Computed values

Q: What does PET-OMat-S (machine-learned potential) give for YTlSe2 in P6_3/mmc, #194 ((0001)-plane biaxial strain: -2%)?
A: The volume per atom is 29 Å³/atom.

Task: estimate the SCAN+rVV10 result for InSbTe2Se in P2_1/m, #11.
Answer: volume per atom 34 Å³/atom

Task: estimate the SevenNet-0 (machine-learned potential) result for Li7TaO6 in R3, #146.
Answer: volume per atom 10 Å³/atom

Q: What does PBEsol+D3(BJ)-ATM give for GaAlBSb3 in Imm2, #44?
A: The volume per atom is 24 Å³/atom.